Formula & Space group & System & Method & Result & experiment \\
\hline
ABW-type AlO$_{4}$RbSi & - & - & r2SCAN & mass density 3.16 g cm⁻³; E$_{compound}$ − E$_{competing}$ phases -49 meV atom⁻¹; E$_{coh}$ 5.93 eV atom⁻¹ & density 3.14 g/cm³ \\
AgPN2 & I-42d & - & HSE06 & calculated E$_{g}$ (direct) 4.17 eV; calculated band gap with SOC 3.31 eV; mass density 6.30 g cm⁻³; E$_{compound}$ − E$_{competing}$ phases 144 meV atom⁻¹ & - \\
AgCd$_{2}$GaTe$_{4}$ & I-42m & temperature: 900, bands: hse06, carriers: holes, doping: 19 & AMSET without the carriers' screening of phonons (r2SCAN's bands fitted to HSE06's, with spin-orbit coupling) & AMSET-calculated hole mobility μ$_{h}$ at 900 K 21 cm²/Vs; second-best-axis μ$_{p}$ at 900 K computed with AMSET 20 cm²/Vs; relative contribution of polar optical phonons to hole scattering in the pure crystal at 900 K 90 %; polar optical phonon scattering rate of holes in the pure crystal at 900 K 130.6 per ps; hole mobility at p = 10¹⁹ cm⁻³ and 900 K (AMSET) 19 cm²/Vs; AMSET electrical conductivity at 900 K for a hole concentration of 10¹⁹ cm⁻³ 30 S/cm & - \\
As$_{2}$In$_{2}$Sr & P6$_{3}$/mmc & (0001) slab & r2SCAN+rVV10 & specific surface energy 1.00 J m⁻² & - \\
Mg$_{4}$Rh$_{2}$Th & P4$_{2}$/mnm & - & r2SCAN & shear modulus of elasticity 31 GPa; E-modulus 82 GPa & - \\
Cs$_{2}$GeHgTe$_{4}$ & I-42m & - & r2SCAN, of the electrons alone, at long wavelengths & index of refraction (n) 2.611; birefringence magnitude 0.487 & - \\
cadmium selenide & P6$_{2}$22 & (20-23) slab & r2SCAN+rVV10 & specific surface energy 0.52 J m⁻² & - \\
BeO$_{4}$SrZn$_{2}$ & I-42m & - & r2SCAN & r2SCAN electronic dielectric constant 3.98 & - \\